First-principles data

Calculations on a Hᵢ-Li_{Mg} pair in MgO (charge 0, atom: Mg with 1 H at 1.99 Å and 6 O at 1.99 to 2.24 Å, 2.0 Å from the defect) with r2SCAN ΔSCF (remark: such values missed their lab check, which had only other elements; the frozen core may make Mg's shifts 10 to 20% too large) yield a Mg 2p XPS chemical shift relative to the defect-free host of 0.25 eV, a Mg 2p BE shift due to initial-state effects, relative to the perfect lattice of 0.28 eV and a final-state contribution to the Mg 2p core-level shift relative to the perfect crystal of -0.03 eV.